First-principles data

At the DFT-PBEsol level, Ag substituting for Al at the Σ5 (210)[001] symmetric tilt grain boundary in L12 Al3Sc (0.89 solute atoms per nm²) (remark: not checked against measurements) shows a segregation energy at the most favorable site relative to the corresponding bulk Al<sub>3</sub>Sc site, negative if segregating of -0.55 eV.